(010)-oriented Ga3PAsSb surface (Cm), 4.1 Å thick film by PBE+D3(BJ) -> electron affinity 3.76 eV
dilithium oxide (Li2O) (Fm-3m), (111) surface, 15.9 Å thick film by r2SCAN meta-GGA -> electron affinity 0.70 eV
(11-20)-oriented Si2CGe surface (P3m1), 8.7 Å thick film by DFT (PBE) -> electron affinity 4.38 eV
K2Se3 (Cmc21), (110) surface, 12.0 Å film by DFT-LDA -> electron affinity 3.55 eV
Ga2TeSe (P3m1), 2D form, thickness of 3 layers by PBE+D3 (remark: doubtful) -> electron affinity 4.47 eV
MgBi2O6 (P42/mnm), (100) surface, 4.9 Å film by DFT-LDA -> electron affinity 7.30 eV
(100)-oriented wurtzite-derived magnesium germanium nitride surface, 5.5 Å thick film by AM05 -> electron affinity 3.10 eV
sodium zinc antimonide (NaZnSb) (P4/nmm), (100) surface, 8.8 Å thick film by WC -> electron affinity 2.94 eV